First-principles data

According to RPBE on rescaled rev-vdW-DF2 geometries, substitutional Sc at the Ni site 1.7 Å below the Ni/Si-terminated NiSi(111) surface (unit cell with b < a < c, Sc leaves the site during geometry optimization) (remark: the same calculation in rev-vdW-DF2 missed its lab check on pure metals; a host atom moved far off its site; metastable, as a structure with a displaced host atom lies lower) has a Sc-on-Ni substitutional formation energy E$_{form}$ with chemical potentials from the elemental solids (Ni ferromagnetic) of 0.45 eV.
According to RPBE on r²SCAN geometries, vanadium in place of an titanium atom in amorphous Ti$_{35}$Al$_{15}$N$_{50}$ (site-averaged) (remark: not checked against measurements; a learned potential made the glass) has an E$_{sub}$ with μ_V and μ_Ti set to the bulk elements of 1.10 eV.
According to PBEsol on r²SCAN geometries, lanthanum in place of an ruthenium atom in amorphous Ru$_{50}$Zr$_{50}$ (site-averaged) (remark: not checked against measurements; a learned potential made the glass) has an E$_{sub}$ with μ_La and μ_Ru set to the bulk elements of 1.66 eV.
According to r²SCAN+rVV10 on rescaled rev-vdW-DF2 geometries, a single H-for-Ir substitution 0.6 Å under the terminating Si plane of IrSi(011) (b < a < c setting, H off-centre in the vacancy, vacancy formation included) (remark: the same calculation in rev-vdW-DF2 missed its lab check on pure metals; metastable, as the impurity lies lower away from the site) has an E$_{f}$(H_Ir) with μ_H = ½ E(H$_{2}$, g) and μ_Ir from bulk Ir of 1.82 eV and a segregation energy ΔE$_{seg}$ referenced to a like site 3.5 Å beneath the surface (negative values favour this site) of 0.18 eV.
At the BEEF-vdW on rescaled rev-vdW-DF2 geometries level, Si-terminated ZrSi$_{2}$(021) with one Si atom in the surface plane replaced by Mg (axes c < a < b) (remark: the same calculation in rev-vdW-DF2 missed its lab check on pure metals; metastable, as the impurity lies lower away from the site) shows a Mg_Si defect formation energy with chemical potentials from solid Mg and solid Si of 0.47 eV and a segregation energy ΔE$_{seg}$ referenced to a like site 5.6 Å beneath the surface (negative values favour this site) of -0.99 eV.
At the rev-vdW-DF2 level, Ir substituting for one Al atom at a depth of 4.4 Å in Al/Ir-terminated IrAl(110) (remark: this method missed its lab check on pure metals) shows an Ir_Al defect formation energy with chemical potentials from solid Ir and solid Al of 4.01 eV.
According to r²SCAN+rVV10 on rescaled rev-vdW-DF2 geometries, Zr in place of one Al atom 4.2 Å below the Al/Ni-terminated NiAl(110) surface (remark: the same calculation in rev-vdW-DF2 missed its lab check on pure metals) has a Zr_Al defect formation energy with chemical potentials from solid Zr and solid Al of 1.25 eV.
According to RPBE on rescaled rev-vdW-DF2 geometries, H in place of one Ru atom 3.0 Å below the Ru(10-10) surface (H sits at the side of the vacancy, whose formation is included) (remark: the same calculation in rev-vdW-DF2 missed its lab check on pure metals) has an E$_{f}$(H_Ru) with μ_H = ½ E(H$_{2}$, g) and μ_Ru from bulk Ru of 2.45 eV and a segregation energy ΔE$_{seg}$ referenced to a like site 4.6 Å beneath the surface (negative values favour this site) of -0.01 eV.
According to RPBE on rescaled rev-vdW-DF2 geometries, rhodium incorporated at one Al lattice site 5.4 Å beneath the Al$_{3}$Ti(110) surface (Al-terminated) (remark: the same calculation in rev-vdW-DF2 missed its lab check on pure metals) has a Rh_Al defect formation energy with chemical potentials from solid Rh and solid Al of -0.33 eV.
At the RPBE on r²SCAN geometries level, gallium in place of an titanium atom in amorphous TiSi (site-averaged) (remark: not checked against measurements; a learned potential made the glass) shows an E$_{sub}$ with μ_Ga and μ_Ti set to the bulk elements of 1.27 eV.
According to DFT-r2SCAN, hafnium in place of an tantalum atom in amorphous Ru$_{37}$Ta$_{37}$N$_{26}$ (site-averaged) (remark: not checked against measurements; a learned potential made the glass; only 2 sites gave a value) has an E$_{sub}$ with μ_Hf and μ_Ta set to the bulk elements of -0.75 eV.
At the BEEF-vdW on rescaled rev-vdW-DF2 geometries level, Zr-doped stepped Rh(211) (one substitutional dopant in the top plane) (remark: the same calculation in rev-vdW-DF2 missed its lab check on pure metals) shows a Zr_Rh defect formation energy with chemical potentials from solid Zr and solid Rh of -2.35 eV and a segregation energy ΔE$_{seg}$ referenced to a like site 4.5 Å beneath the surface (negative values favour this site) of -0.32 eV.
According to BEEF-vdW on rescaled rev-vdW-DF2 geometries, Sc placed in a single Ti vacancy 1.3 Å below the γ-TiAl(110) surface with Al termination (orientation given in four-atom-cell notation) (remark: the same calculation in rev-vdW-DF2 missed its lab check on pure metals) has a Sc_Ti defect formation energy with chemical potentials from solid Sc and solid Ti of 0.07 eV and a segregation energy ΔE$_{seg}$ referenced to a like site 4.2 Å beneath the surface (negative values favour this site) of -0.18 eV.
At the BEEF-vdW on rescaled rev-vdW-DF2 geometries level, substitutional Mo at the Co site 3.8 Å below the Co/Si-terminated CoSi$_{2}$(110) surface (remark: the same calculation in rev-vdW-DF2 missed its lab check on pure metals; metastable, as the impurity lies lower away from the site) shows a Mo-on-Co substitutional formation energy E$_{form}$ with chemical potentials from the elemental solids (Co ferromagnetic) of 1.93 eV.
At the RPBE on r²SCAN geometries level, V on W's site in amorphous WSi2 (mean over sites) (remark: not checked against measurements; a learned potential made the glass) shows an E$_{sub}$ with μ_V and μ_W set to the bulk elements of -0.70 eV.
According to rev-vdW-DF2, In-for-Ti substitution at one site 0.2 Å below the TiN(100) surface (indium relaxes away from the ideal site) (remark: this method missed its lab check on pure metals; run without spin, though it may be magnetic) has a substitution energy E$_{sub}$ with InH$_{3}$ gas minus 3/2 H$_{2}$ as the In reservoir and solid Ti as the Ti reservoir of 1.27 eV and a segregation energy ΔE$_{seg}$ referenced to a like site 4.2 Å beneath the surface (negative values favour this site) of -2.90 eV.
According to BEEF-vdW on rescaled rev-vdW-DF2 geometries, Ag substituted for a single top-layer atom at the (100) face of ferromagnetic Ni (remark: the same calculation in rev-vdW-DF2 missed its lab check on pure metals) has an Ag-on-Ni substitutional formation energy E$_{form}$ with chemical potentials from the elemental solids (Ni ferromagnetic) of -0.15 eV and a segregation energy ΔE$_{seg}$ referenced to a like site 5.2 Å beneath the surface (negative values favour this site) of -1.32 eV.
At the RPBE on rescaled rev-vdW-DF2 geometries level, iridium incorporated at one Si lattice site 1.9 Å beneath the TaSi$_{2}$(10-12) surface (Si-terminated) (remark: the same calculation in rev-vdW-DF2 missed its lab check on pure metals) shows an Ir_Si defect formation energy with chemical potentials from solid Ir and solid Si of 0.63 eV and a segregation energy ΔE$_{seg}$ referenced to a like site 4.2 Å beneath the surface (negative values favour this site) of -0.52 eV.
At the DFT-r2SCAN level, magnesium in place of an molybdenum atom in amorphous MoN (site-averaged) (remark: not checked against measurements; a learned potential made the glass) shows an E$_{sub}$ with μ_Mg and μ_Mo set to the bulk elements of -0.23 eV.
According to DFT-r2SCAN, niobium in place of an tantalum atom in amorphous Ir$_{45}$Ta$_{55}$ (site-averaged) (remark: not checked against measurements; a learned potential made the glass; only 2 sites gave a value) has an E$_{sub}$ with μ_Nb and μ_Ta set to the bulk elements of 0.13 eV.
At the DFT-r2SCAN level, gallium in place of an tantalum atom in amorphous Ta$_{75}$Si$_{25}$ (site-averaged) (remark: not checked against measurements; a learned potential made the glass) shows an E$_{sub}$ with μ_Ga and μ_Ta set to the bulk elements of 0.20 eV.
At the DFT-r2SCAN level, In on Cu's site in amorphous Cu50Zr50 (mean over sites) (remark: not checked against measurements; a learned potential made the glass) shows an E$_{sub}$ with μ_In and μ_Cu set to the bulk elements of 0.16 eV.
According to PBEsol on r²SCAN geometries, gold in place of an nickel atom in amorphous Ni$_{60}$Nb$_{40}$ (site-averaged) (remark: not checked against measurements; a learned potential made the glass; only 2 sites gave a value) has an E$_{sub}$ with μ_Au and μ_Ni set to the bulk elements of 0.68 eV.
According to RPBE on r²SCAN geometries, Y on W's site in amorphous W4N (mean over sites) (remark: not checked against measurements; a learned potential made the glass) has an E$_{sub}$ with μ_Y and μ_W set to the bulk elements of 1.32 eV.
According to RPBE on rescaled rev-vdW-DF2 geometries, palladium incorporated at one Si lattice site 4.1 Å beneath the NbSi$_{2}$(10-12) surface (Si-terminated) (remark: the same calculation in rev-vdW-DF2 missed its lab check on pure metals) has a Pd_Si defect formation energy with chemical potentials from solid Pd and solid Si of 1.40 eV.
According to DFT-r2SCAN, rhenium in place of an ruthenium atom in amorphous Ru$_{46}$W$_{28}$N$_{26}$ (site-averaged) (remark: not checked against measurements; a learned potential made the glass; only 2 sites gave a value) has an E$_{sub}$ with μ_Re and μ_Ru set to the bulk elements of -0.20 eV.
At the r²SCAN+rVV10 on rescaled rev-vdW-DF2 geometries level, substitutional Ir at the Si site 5.0 Å below the Si/Ti-terminated TiSi(210) surface (axis convention b < c < a) (remark: the same calculation in rev-vdW-DF2 missed its lab check on pure metals) shows an Ir_Si defect formation energy with chemical potentials from solid Ir and solid Si of 0.70 eV.
According to BEEF-vdW on rescaled rev-vdW-DF2 geometries, Mg substituted for one N atom 4.8 Å below the N-terminated ε-TaN(10-11) surface (remark: the same calculation in rev-vdW-DF2 missed its lab check on pure metals; metastable, as a structure with a displaced host atom lies over 1 eV lower) has a substitution energy of Mg for N, Mg from solid Mg, N returned to gaseous NH$_{3}$ minus 3/2 H$_{2}$ of 9.70 eV.
At the DFT-r2SCAN level, boron in place of an ruthenium atom in amorphous Ru$_{50}$Zr$_{50}$ (site-averaged) (remark: not checked against measurements; a learned potential made the glass) shows an E$_{sub}$ with μ_B and μ_Ru set to the bulk elements of 0.29 eV.
At the r²SCAN+rVV10 on rescaled rev-vdW-DF2 geometries level, substitutional Zr at the Al site 2.1 Å below the Al/Ru-terminated RuAl(110) surface (remark: the same calculation in rev-vdW-DF2 missed its lab check on pure metals; the slab may have a lower magnetic state) shows a Zr_Al defect formation energy with chemical potentials from solid Zr and solid Al of -0.11 eV and a segregation energy ΔE$_{seg}$ referenced to a like site 4.2 Å beneath the surface (negative values favour this site) of -0.11 eV.
According to RPBE on r²SCAN geometries, niobium in place of an tungsten atom in amorphous W$_{36}$Si$_{14}$N$_{50}$ (site-averaged) (remark: not checked against measurements; a learned potential made the glass) has an E$_{sub}$ with μ_Nb and μ_W set to the bulk elements of -1.23 eV.
At the RPBE on r²SCAN geometries level, vanadium in place of an palladium atom in amorphous Pd$_{80}$Si$_{20}$ (site-averaged) (remark: not checked against measurements; a learned potential made the glass) shows an E$_{sub}$ with μ_V and μ_Pd set to the bulk elements of 0.40 eV.